Within PBEsol + Boltzmann transport with electron-phonon scattering, LiRhAl2 in Fm-3m (remark: the same calculation in r2SCAN missed its lab check on Hall coefficients for a constant mean free path) is found to have a low-field ordinary Hall constant at 295 K (positive if hole-like) of 0.660 ×10⁻¹⁰ m³/C and a μ_Hall (T = 295 K, e-ph scattering only) of 7.9 cm²/(V s).
Within transition-state theory on optB88-vdW//r2SCAN+rVV10, the reaction Mo(MeCp)(CO)2(NO) → O* + C8H7MoNO2* (Mo(MeCp)(CO)2(NO) = dicarbonyl(methylcyclopentadienyl)(nitrosyl)molybdenum) at a full inhibitor layer of acetic acid (bound by AcOH → C2H3O2* + ½ H2; 5.6 per nm²), less one molecule per cell, on clean TiN(100) (A = 1.78 nm², P = 10 Pa) (remark: not checked against measurements; its electronic state is in doubt; with estimated vibrations) is found to have a log10 of the net rate per site in s⁻¹ at 150 °C, for this reaction in the absence of competing ones of 4.2, a log10 of the net rate per site in s⁻¹ at 250 °C, for this reaction in the absence of competing ones of 4.1 and a log10 of the net rate per site in s⁻¹ at 350 °C, for this reaction in the absence of competing ones of 3.5.